Simulation summary

According to DD-PBE0 on HSE06 geometries, Ta_i in β-silicon nitride (charge +1, spin 1, about S6 symmetry, nucleus: Ta with 6 N at 2.40 to 2.41 Å, part of the defect and with the most spin) (remark: transition-metal guests' couplings missed their lab check; the orbital term is left out, and may be large; the isotropic part lacks core polarization) has a ¹⁸¹Ta anisotropic hyperfine parameter b (A∥ = a + 2b) of -0.54 MHz.